BaSrInAsO6 (F-43m, No. 216); LDA; heat of formation -2.39 eV per atom
InAl2P2Sb (Imm2); r²SCAN; atomic volume 24.8 Å^3/atom